When monoclinic GaAl<sub>3</sub>AsP<sub>2</sub>Bi [Cm] is calculated with HISS, the m<sub>e</sub>* is 0.24 m0. We ran r2SCAN on monoclinic SiGeC<sub>3</sub> [Cm] and found that its m<sub>e</sub>* is 0.36 m0. When orthorhombic GaZn<sub>2</sub>PN<sub>4</sub> [Pmn2<sub>1</sub>] is calculated with HSE06, the m<sub>e</sub>* is 0.31 m0. We ran r2SCAN on hexagonal Y<sub>2</sub>CS [P6<sub>3</sub>/mmc] and found that its m<sub>e</sub>* is 0.25 m0.